crystal & symmetry & functional & remark & decomposition energy for Zn(s) release [eV per Zn atom] \\
\hline
PdPtZn$_{2}$ & I4/mmm & r2SCAN meta-GGA & the crystal is unstable & 0.92 \\